DFT results

formula  system  method  remark  average change in aluminum 2p binding energy from its perfect-crystal value for 3 atoms 2.3 Å from the defect center (initial-state approximation) [eV]  average change in aluminum 2p binding energy from its perfect-crystal value for 4 atoms 3.3 Å from the defect center (initial-state approximation) [eV]  initial-state Al 2p core-level binding energy shift relative to the pristine crystal for an atom 3.9 Å from the defect center [eV]
AlN (aluminium nitride)  complex of a Ga-for-Al substitution and a C-for-N substitution, charge state -1  r2SCAN  such values missed their lab check, which had only other elements  -1.13  -0.46  -0.33